Rh(CH3C(O)CHC(CH2)O)(CO)2/Rh(211) adsorption system / rev-vdW-DF2 (remark: this method missed its lab check) / formation energy w.r.t. Rh(s) + CH4(g) + H2O(g) + H2(g): 5.89 eV
Cl on O's site in amorphous InGaZnO4 (cooled at 3 K/ps), mean over sites, Fermi level at the conduction band minimum, against ½Cl2 and ½O2 / HSE06 (relaxed in HSE06) (remark: a learned potential made the glass; not checked against measurements) / defect formation energy E^f[X^q] for q = +1: 1.88 eV
cyclo-[C(C(C)(CH2))CH(O)CHC(C)CHCH] on Ru(0001) / RPBE//rev-vdW-DF2 (remark: the same calculation in rev-vdW-DF2 missed its lab check) / formation energy taking CH4(g), H2O(g) and H2(g) as reference states: 13.94 eV
SiHF2(ads) on Mo(321) / optB88-vdW//rev-vdW-DF2 (remark: the same calculation in rev-vdW-DF2 missed its lab check) / formation energy taking HF(g), SiH4(g) and H2(g) as reference states: -4.54 eV
CN on Ir(111) in the presence of 6.8 nm⁻² of preadsorbed CN, periodic surface cell of 1.03 square nanometres / RPBE//rev-vdW-DF2 (remark: the same calculation in rev-vdW-DF2 missed its lab check on clean surfaces; the layer rearranges into a higher form than its reference, and a lower one may exist) / formation energy taking CH4(g), NH3(g) and H2(g) as reference states: 3.93 eV / adsorption energy relative to that on the clean surface (positive = destabilized): 1.00 eV